Calculated properties

SiO$_2$ etching in water (cluster Si(OH)$_2$F-OSi(OH)$_3$, Si-O bond broken by 2 HF), 3 further explicit waters, etchant at 1 mol/L, its parts already together, associative path
functional: ωB97M-V/SMD//B3LYP-D4
remark: this method missed its lab check
ΔG of the reactant complex vs. separated reactants (25 °C): 21.4 kJ/mol
Gibbs free energy of the first transition state (Si-F bond formation and H transfer) relative to the separated reactants at 25 °C: 42.4 kJ/mol
relative Gibbs energy of intermediate 1 (adduct, 25 °C, separated reactants = 0): 22.7 kJ/mol
free energy of the hydrogen-transfer transition state TS2 with respect to the isolated reactants at 25 °C: 40.5 kJ/mol
relative free energy at 25 °C of the adduct formed as the second intermediate, with the sum of the isolated reactants set to zero: 39.0 kJ/mol
ΔG of the product complex vs. separated reactants (25 °C): 3.5 kJ/mol

the aqueous cleavage of the Si-O bond of Si(CH3)2-O in the ring Si(CH3)2O(SiH2O)2 (a cluster model of a low-k organosilicate) by water, 3 further explicit waters, in pure water, direct path with no adduct
functional: PBE0-D3(BJ)/SMD//B3LYP-D4
remark: this method missed its lab check
ΔG of the reactant complex vs. separated reactants (25 °C): 24.7 kJ/mol
free-energy barrier from the separated reactants for forming one Si–O bond and cleaving another Si–O bond with 4 hydrogen transfers at 25 °C: 130.7 kJ/mol
ΔG of the product complex vs. separated reactants (25 °C): 6.0 kJ/mol

oxidation of the Si–H bond in the SiGe cluster model Si(GeH$_3$)$_2$(SiH$_3$)–H by H$_2$O$_2$ in aqueous solution, 3 further explicit waters, etchant at 1 mol/L, multistep oxidation
functional: LC-ωPBE-D3(BJ)/SMD//B3LYP-D4
remark: this method missed its lab check
ΔG of the reactant complex vs. separated reactants (25 °C): 29.0 kJ/mol
G(adduct intermediate) − G(separated reactants) at 25 °C: 113.6 kJ/mol
G$_{rel}$ of TS2 (H–O formation, Si–H and O–O scission, 25 °C, zero at isolated reactants): 165.0 kJ/mol
ΔG of the product complex vs. separated reactants (25 °C): -385.3 kJ/mol

the aqueous cleavage of the Si-N bond of Si(NH2)(OH)2-NHSiH3 (a cluster model of silicon nitride) by HF, 3 further explicit waters, etchant at 1 mol/L, associative path
functional: DLPNO-CCSD(T)/CBS//B3LYP-D4 plus ωB97M-V/SMD solvation
remark: this method missed its lab check
ΔG of the reactant complex vs. separated reactants (25 °C): 4.7 kJ/mol
ΔG of TS1 for Si-F bond formation at 25 °C with respect to the separate reactants: 23.2 kJ/mol
relative Gibbs energy of intermediate 1 (adduct, 25 °C, separated reactants = 0): -48.3 kJ/mol
relative free energy at 25 °C of the adduct formed as the second intermediate, with the sum of the isolated reactants set to zero: 18.3 kJ/mol
relative Gibbs energy of intermediate 3 (adduct, 25 °C, separated reactants = 0): -8.0 kJ/mol
Gibbs free energy of the fourth transition state (Si-N bond cleavage) relative to the separated reactants at 25 °C: 1.0 kJ/mol

aqueous reaction Si(OH)$_3$-NHSiH$_3$ + F⁻ + NH$_4$⁺ (Si–N cleavage, silicon nitride cluster model), 3 further explicit waters, etchant at 1 mol/L, its parts already together, associative path
functional: ωB97M-V/C-PCM//B3LYP-D4
remark: this method missed its lab check
ΔG of the reactant complex vs. separated reactants (25 °C): 4.7 kJ/mol
ΔG of TS1 for Si-F bond formation at 25 °C with respect to the separate reactants: 39.6 kJ/mol
relative Gibbs energy of intermediate 1 (adduct, 25 °C, separated reactants = 0): 17.8 kJ/mol
free energy of the hydrogen-transfer transition state TS2 with respect to the isolated reactants at 25 °C: 39.8 kJ/mol
relative free energy at 25 °C of the adduct formed as the second intermediate, with the sum of the isolated reactants set to zero: 14.9 kJ/mol
ΔG of the product complex vs. separated reactants (25 °C): -3.7 kJ/mol

HF attack on the phosphosilicate glass (PSG) model cluster Si(OH)$_3$-OPO(OH)$_2$ in water with rupture of the Si–O bond, 3 further explicit waters, etchant at 1 mol/L, associative path
functional: ωB97M-V/C-PCM//B3LYP-D4
remark: this method missed its lab check
ΔG of the reactant complex vs. separated reactants (25 °C): -2.5 kJ/mol
Gibbs free energy of the first transition state (Si-F bond formation and H transfer) relative to the separated reactants at 25 °C: 33.8 kJ/mol
G(adduct intermediate) − G(separated reactants) at 25 °C: -12.1 kJ/mol
Gibbs energy of the Si–O cleavage transition state (TS2) at 25 °C measured from the reactants at infinite separation: -7.3 kJ/mol
ΔG of the product complex vs. separated reactants (25 °C): -24.0 kJ/mol

H$_3$O⁺-assisted hydrolysis of SiF$_3$–OSi(OH)F$_2$ (a cluster mimicking SiO$_2$) at the Si–O bond in water, 3 further explicit waters, etchant at 1 mol/L, associative path
functional: PBE0-D3(BJ)/SMD//B3LYP-D4
remark: this method missed its lab check; probably too high, as the hydronium must stay beside the bond
ΔG of the reactant complex vs. separated reactants (25 °C): 28.9 kJ/mol
ΔG of TS1 for Si-O bond formation at 25 °C with respect to the separate reactants: 52.6 kJ/mol
G(adduct intermediate) − G(separated reactants) at 25 °C: 40.2 kJ/mol
relative Gibbs energy of TS2 at 25 °C (Si-O cleavage and 2 H transfers, separated reactants set to zero): 70.6 kJ/mol
ΔG of the product complex vs. separated reactants (25 °C): 48.9 kJ/mol

H$_3$O⁺-assisted HF attack on SiH$_3$–NHSiH$_3$ (molecular model of hydrogen-rich SiN_x or polysilazane) in water with cleavage of the Si–N bond, 3 further explicit waters, etchant at 1 mol/L, its parts already together, associative path
functional: ωB97M-V/C-PCM//B3LYP-D4
remark: this method missed its lab check
ΔG of the reactant complex vs. separated reactants (25 °C): 11.9 kJ/mol
Gibbs free energy of the first transition state (Si-F bond formation and H transfer) relative to the separated reactants at 25 °C: 20.5 kJ/mol
G(adduct intermediate) − G(separated reactants) at 25 °C: -23.5 kJ/mol
Gibbs energy of the Si–N cleavage transition state (TS2) at 25 °C measured from the reactants at infinite separation: -10.9 kJ/mol
ΔG of the product complex vs. separated reactants (25 °C): -62.1 kJ/mol

the aqueous cleavage of the Si-N bond of Si(NH2)2F-NHSiH3 (a cluster model of silicon nitride) by water (helped by H2SO4), 3 further explicit waters, etchant at 1 mol/L, its parts already together, associative path
functional: ωB97M-V/C-PCM//B3LYP-D4
remark: this method missed its lab check
ΔG of the reactant complex vs. separated reactants (25 °C): 1.3 kJ/mol
relative Gibbs energy of intermediate 1 (adduct, 25 °C, separated reactants = 0): -37.0 kJ/mol
G(TS2, 2 H transfers) − G(separated reactants) at 25 °C: -24.8 kJ/mol
relative free energy at 25 °C of the adduct formed as the second intermediate, with the sum of the isolated reactants set to zero: -73.9 kJ/mol
TS3 free energy referenced to the free reactants (Si-O bond making, 25 °C): -61.9 kJ/mol
relative Gibbs energy of intermediate 3 (adduct, 25 °C, separated reactants = 0): -77.8 kJ/mol

Si–C bond cleavage in the SiC or SiCO cluster model Si(OH)$_3$-CH$_2$SiH$_3$ by OH⁻ in aqueous solution, no further explicit waters, etchant at 1 mol/L, associative path
functional: ωB97M-V/SMD//B3LYP-D4
remark: this method missed its lab check; with so few waters the separated reactants lie too high, so the etchant seems too reactive
ΔG of the reactant complex vs. separated reactants (25 °C): -46.5 kJ/mol
ΔG of TS1 for Si-O bond formation at 25 °C with respect to the separate reactants: 10.4 kJ/mol
G(adduct intermediate) − G(separated reactants) at 25 °C: -18.3 kJ/mol
G$_{rel}$(TS2) at 25 °C (Si–C bond rupture and H transfer, separated reactants = 0): 36.3 kJ/mol
ΔG of the product complex vs. separated reactants (25 °C): -118.3 kJ/mol

Si-H scission by F⁻(aq) (SiGe model cluster: Si(GeH$_3$)$_2$(SiH$_3$)-H), 3 further explicit waters, etchant at 1 mol/L, associative path
functional: r2SCAN-D4/SMD//B3LYP-D4
remark: this method missed its lab check
ΔG of the reactant complex vs. separated reactants (25 °C): 35.4 kJ/mol
ΔG of TS1 for Si-F bond formation at 25 °C with respect to the separate reactants: 55.5 kJ/mol
G(adduct intermediate) − G(separated reactants) at 25 °C: 50.2 kJ/mol
G$_{rel}$ of the second TS (Si–H bond rupture with H transfer, 25 °C, zero at the isolated reactants): 113.4 kJ/mol
ΔG of the product complex vs. separated reactants (25 °C): -8.6 kJ/mol

Ge-H scission by F⁻(aq) (SiGe model cluster: GeH(SiH$_3$)F-H), 3 further explicit waters, etchant at 1 mol/L, associative path
functional: r2SCAN-D4/SMD//B3LYP-D4
remark: this method missed its lab check
ΔG of the reactant complex vs. separated reactants (25 °C): 31.6 kJ/mol
ΔG(separated reactants → TS1) for Ge-O formation with 2 H transfers at 25 °C: 48.5 kJ/mol
G(adduct intermediate) − G(separated reactants) at 25 °C: 31.3 kJ/mol
Gibbs energy of the second transition state relative to the separated reactants (Ge-F forms, Ge-H breaks and 2 H transfers, 25 °C): 119.2 kJ/mol
ΔG of the product complex vs. separated reactants (25 °C): -11.5 kJ/mol

scission by aqueous HF$_2$⁻ of the Ge–N bond in a Ge(OH)$_3$-NH$_2$ cluster modeling the oxidized surface of germanium nitride, 3 further explicit waters, etchant at 1 mol/L, associative path
functional: ωB97M-V/C-PCM//B3LYP-D4
remark: this method missed its lab check
ΔG of the reactant complex vs. separated reactants (25 °C): 21.1 kJ/mol
ΔG of TS1 for Ge-F bond formation at 25 °C with respect to the separate reactants: 34.9 kJ/mol
relative Gibbs energy of intermediate 1 (adduct, 25 °C, separated reactants = 0): -23.6 kJ/mol
Gibbs free energy change ΔG on going from the separated reactants to the second TS (Ge–F bond formation) at 25 °C: 4.0 kJ/mol
relative free energy at 25 °C of the adduct formed as the second intermediate, with the sum of the isolated reactants set to zero: -33.3 kJ/mol
ΔG(TS3, Ge–N cleavage) vs. separated reactants at 25 °C: -7.3 kJ/mol

hydrolytic cleavage of the indium–oxygen bond of the In$_2$O$_3$ model compound InF$_2$(H$_2$O)-OIn(OH)$_2$(H$_2$O) by H2O in an aqueous medium, 3 further explicit waters, in pure water, hydrolysis
functional: LC-ωPBE-D3(BJ)/SMD//B3LYP-D4
remark: this method missed its lab check; includes the metal's uptake of water; the metal may hold too few waters; forms with a further bridge, which can be much lower, were left out
ΔG of the reactant complex vs. separated reactants (25 °C): -51.1 kJ/mol
transition-state Gibbs energy with respect to the separated reactants (In–O scission, 25 °C): -2.7 kJ/mol
ΔG of the product complex vs. separated reactants (25 °C): -30.0 kJ/mol

aqueous Sc-O scission with HF$_2$⁻ as the etching species (Sc(OH)F(H$_2$O)-OSc(OH)$_2$(H$_2$O) cluster for Sc$_2$O$_3$), 3 further explicit waters, etchant at 1 mol/L, a path on which the metal first binds the new group
functional: r2SCAN-D4/SMD//B3LYP-D4
remark: this method missed its lab check; includes the metal's uptake of water; the metal may hold too few waters; forms with a further bridge, which can be much lower, were left out
ΔG of the reactant complex vs. separated reactants (25 °C): -61.6 kJ/mol
ΔG of TS1 for Sc-F bond formation at 25 °C with respect to the separate reactants: -53.6 kJ/mol
free-energy difference at 25 °C (first intermediate, with the bond intact and a non-water entering group attached to the metal, minus separated reactants): -118.2 kJ/mol
Gibbs free energy change ΔG on going from the separated reactants to the second TS (Sc–F bond formation) at 25 °C: -84.3 kJ/mol
free energy of intermediate 2, with the bond unbroken and a new non-aqua ligand on the metal centre, relative to the isolated reactants at 25 °C: -140.1 kJ/mol
ΔG(TS3, Sc–O cleavage) vs. separated reactants at 25 °C: -93.2 kJ/mol

H$_3$PO$_4$-induced Si–Si bond scission in the silicon model cluster SiH(SiH$_3$)$_2$–SiH$_3$ in the aqueous phase, 3 further explicit waters, etchant at 1 mol/L, direct path with no adduct
functional: ωB97M-V/SMD//B3LYP-D4
remark: this method missed its lab check
ΔG of the reactant complex vs. separated reactants (25 °C): 30.9 kJ/mol
free energy of activation (ΔG‡) measured from the separate reactants for Si-Si bond rupture accompanied by Si-O bond formation and 2 hydrogen transfers at 25 °C: 146.4 kJ/mol
ΔG of the product complex vs. separated reactants (25 °C): -35.2 kJ/mol

aqueous cleavage of the Si-O bond of Si(OH)3-OH by acetic acid, 3 further explicit waters, etchant at 1 mol/L, associative path
functional: ωB97M-V/SMD//B3LYP-D4
remark: this method missed its lab check
ΔG of the reactant complex vs. separated reactants (25 °C): 15.7 kJ/mol
Gibbs free energy of the first transition state (Si-O bond formation and H transfer) relative to the separated reactants at 25 °C: 68.9 kJ/mol
relative Gibbs energy of intermediate 1 (adduct, 25 °C, separated reactants = 0): 51.1 kJ/mol
relative free energy at 25 °C of the adduct formed as the second intermediate, with the sum of the isolated reactants set to zero: 51.0 kJ/mol
Gibbs energy of the Si–O cleavage transition state (TS2) at 25 °C measured from the reactants at infinite separation: 62.6 kJ/mol
ΔG of the product complex vs. separated reactants (25 °C): 29.1 kJ/mol

aqueous cleavage of the Sn-O bond of Sn(OH)3-OSn(OH)2CH3 (a cluster model of a tin-oxo resist) by OH⁻, 3 further explicit waters, etchant at 1 mol/L, hydrolysis
functional: ωB97M-V/C-PCM//B3LYP-D4
remark: this method missed its lab check; includes the metal's uptake of water; the metal may hold too few waters; forms with a further bridge, which can be much lower, were left out
ΔG of the reactant complex vs. separated reactants (25 °C): -94.8 kJ/mol
transition-state Gibbs energy with respect to the separated reactants (Sn–O scission, 25 °C): -69.0 kJ/mol
ΔG of the product complex vs. separated reactants (25 °C): -75.6 kJ/mol

water-induced Ge–Ge bond scission in the Ge(GeH$_3$)$_2$(OH)-GeH$_3$ cluster model of germanium in aqueous solution, 3 further explicit waters, in pure water, direct path with no adduct
functional: LC-ωPBE-D3(BJ)/SMD//B3LYP-D4
remark: this method missed its lab check
ΔG of the reactant complex vs. separated reactants (25 °C): 12.1 kJ/mol
intermediate free energy referenced to the free reactants (bond broken, entering group bonded to the centre, 25 °C): 142.1 kJ/mol
ΔG of the product complex vs. separated reactants (25 °C): 15.3 kJ/mol

the aqueous cleavage of the Si-N bond of Si(NH2)3-NHSi(OH)3 (a cluster model of silicon nitride) by F⁻, 3 further explicit waters, etchant at 1 mol/L, associative path
functional: LC-ωPBE-D3(BJ)/SMD//B3LYP-D4
remark: this method missed its lab check
ΔG of the reactant complex vs. separated reactants (25 °C): 24.2 kJ/mol
ΔG of TS1 for Si-F bond formation at 25 °C with respect to the separate reactants: 57.5 kJ/mol
relative Gibbs energy of intermediate 1 (adduct, 25 °C, separated reactants = 0): 46.9 kJ/mol
relative free energy at 25 °C of the adduct formed as the second intermediate, with the sum of the isolated reactants set to zero: 12.1 kJ/mol
G(TS3, H transfer) − G(isolated reactants) at 25 °C: 48.6 kJ/mol
relative Gibbs energy of intermediate 3 (adduct, 25 °C, separated reactants = 0): 38.4 kJ/mol

aqueous-phase reaction of HF$_2$⁻ with Si(OH)F$_2$-SiH$_3$ (Si cluster model) that breaks the Si-Si bond, 3 further explicit waters, etchant at 1 mol/L, associative path
functional: DLPNO-CCSD(T)/CBS//B3LYP-D4 plus ωB97M-V/SMD solvation
remark: this method missed its lab check
ΔG of the reactant complex vs. separated reactants (25 °C): 22.7 kJ/mol
Gibbs free energy of the first transition state (Si-F bond formation and H transfer) relative to the separated reactants at 25 °C: 29.3 kJ/mol
relative Gibbs energy of intermediate 1 (adduct, 25 °C, separated reactants = 0): 4.2 kJ/mol
relative free energy ΔG of transition state 2 (Si–F bond making accompanied by 3 H transfers) at 25 °C with the separated reactants taken as zero: 50.5 kJ/mol
relative free energy at 25 °C of the adduct formed as the second intermediate, with the sum of the isolated reactants set to zero: -3.9 kJ/mol
Gibbs energy of the third transition state relative to the separated reactants (Si-Si breaks, 25 °C): 58.3 kJ/mol

breaking of the Si-N bond of the SiN_x model cluster SiF$_3$-NHSiH$_3$ by the H$_3$PO$_4$/H$_3$O⁺ pair in water, 3 further explicit waters, etchant at 1 mol/L, its parts already together, associative path
functional: ωB97M-V/SMD//B3LYP-D4
remark: this method missed its lab check
ΔG of the reactant complex vs. separated reactants (25 °C): 25.9 kJ/mol
relative Gibbs energy of intermediate 1 (adduct, 25 °C, separated reactants = 0): 14.4 kJ/mol
free energy of the hydrogen-transfer transition state TS2 with respect to the isolated reactants at 25 °C: 32.2 kJ/mol
relative free energy at 25 °C of the adduct formed as the second intermediate, with the sum of the isolated reactants set to zero: -11.7 kJ/mol
Gibbs energy at 25 °C of the third activated complex (formation of the Si–O bond and transfer of hydrogen) taking the separated reactants as zero: -3.3 kJ/mol
relative Gibbs energy of intermediate 3 (adduct, 25 °C, separated reactants = 0): -40.2 kJ/mol

aqueous cleavage of the Ge-S bond of Ge(OH)3-SGeH3 (a cluster model of sulfur-passivated germanium) by H2O2 (keeping its O-O bond), 3 further explicit waters, etchant at 1 mol/L, associative path
functional: LC-ωPBE-D3(BJ)/SMD//B3LYP-D4
remark: this method missed its lab check
ΔG of the reactant complex vs. separated reactants (25 °C): 20.3 kJ/mol
ΔG(separated reactants → TS1) for Ge-O formation with 2 H transfers at 25 °C: 75.4 kJ/mol
relative Gibbs energy of intermediate 1 (adduct, 25 °C, separated reactants = 0): 67.1 kJ/mol
free energy of the hydrogen-transfer transition state TS2 with respect to the isolated reactants at 25 °C: 104.8 kJ/mol
relative free energy at 25 °C of the adduct formed as the second intermediate, with the sum of the isolated reactants set to zero: 87.2 kJ/mol
ΔG(TS3, Ge–S cleavage) vs. separated reactants at 25 °C: 89.5 kJ/mol

aqueous cleavage of the Ga-N bond of Ga(OH)2(H2O)-NHGa(OH)2(H2O) (a cluster model of GaN) by oxalic acid, 3 further explicit waters, etchant at 1 mol/L, a path on which the metal first binds the new group
functional: r2SCAN-D4/SMD//B3LYP-D4
remark: this method missed its lab check; includes the metal's uptake of water; the metal may hold too few waters; forms with a further bridge, which can be much lower, were left out
ΔG of the reactant complex vs. separated reactants (25 °C): -19.3 kJ/mol
free-energy difference at 25 °C (first intermediate, with the bond intact and a non-water entering group attached to the metal, minus separated reactants): -32.0 kJ/mol
Gibbs free energy change ΔG on going from the separated reactants to the second TS (Ga–O bond formation) at 25 °C: -20.7 kJ/mol
free energy of intermediate 2, with the bond unbroken and a new non-aqua ligand on the metal centre, relative to the isolated reactants at 25 °C: -71.3 kJ/mol
ΔG of the product complex vs. separated reactants (25 °C): -98.6 kJ/mol